DFT results

| formula | space group | case | method | atomic volume [Å^3/atom] |
|---|---|---|---|---|
| tetragonal AlCoHfMn | P4/nmm | - | r2SCAN | 14.6 |
| orthorhombic IrMn2 | Cmmm | - | r2SCAN | 13.8 |
| tetragonal MgSc5Si | P4/mmm | - | r2SCAN | 23.3 |
| ZnScO2 | P2/m | - | r2SCAN | 15.3 |
| trigonal AlFeMgS4 | P3m1 | - | r²SCAN+rVV10 | 20.4 |
| monoclinic O5TiY2 | C2/m | - | r2SCAN | 13.0 |
| monoclinic AlInNbSe5 | C2 | - | r²SCAN+rVV10 | 25.9 |
| orthorhombic B2C5LiN | Imm2 | - | r2SCAN | 9.4 |
| hexagonal C2Ga2Mo3 | P-6m2 | spin-unpolarized | r2SCAN | 13.0 |
| monoclinic Nb2O4Sr | P21/c | - | r2SCAN | 13.4 |
| rhombohedral C3Ti2W2 | R-3m | - | r2SCAN | 11.1 |
| K2ReCl2F4 | P21 | - | r2SCAN | 22.4 |